r²SCAN+D3(BJ)-ATM run on Al4CO4 (Cmc2_1, #36), -1% axial strain in the [010] direction finished: εs = 5.9
DFT-PBEsol run on Rb2PtSe2 (Immm) finished: εs = 9.7